| Compound | Symmetry | System | Functional | Result |
|---|---|---|---|---|
| YAgTe2 | P3m1 | Ag vacancy | a hydrogen-like model (on r²SCAN's band mass) | acceptor energy level EA measured from the top of the valence band 0.03 eV; depth ΔE of the deepest defect level from the closer of Ec and Ev 0.03 eV |
| BeS2Zn | I-42d | point defect Li_Zn | r²SCAN, against HSE06's band edges | acceptor energy level EA measured from the top of the valence band 0.46 eV; depth ΔE of the deepest defect level from the closer of Ec and Ev 0.46 eV |
| CdO3Sn | Pnma | point defect H_i | r²SCAN, against HSE06's band edges | acceptor energy level EA measured from the top of the valence band 2.57 eV |